DFT results

Q: What does DFT-r2SCAN give for an O vacancy with added NH near the a-SiO2/a-InGaZnO4 interface (a-SiO2 side of interface 1, d = 5.6 Å) (remark: one site in one model; one charge is only metastable; the same calculation in HSE06 missed its lab check)?
A: The Et − Ev (+2/+1), a-InGaZnO4 is -0.23 eV.

Q: What does DFT-r2SCAN give for V_O with added S near the a-Al2O3/a-InGaZnO4 interface (a-InGaZnO4 side of interface 1, d = 2.4 Å) (remark: one site in one model; one charge is only metastable; the glass itself may hold the carrier; includes a wider rearrangement of the stack; the same calculation in HSE06 missed its lab check)?
A: The Et − Ev (+2/+1), a-InGaZnO4 is 1.65 eV.